Computed values

SevenNet-l3i5 (machine-learned potential) gives monoclinic KVSe2 [C2/c, no. 15] a formation energy per atom of -0.93 eV/atom.

rev-vdW-DF2 predicts that monoclinic Hf2ZrSTeSe4 [Cm, no. 8] has a formation energy per atom of -1.33 eV/atom.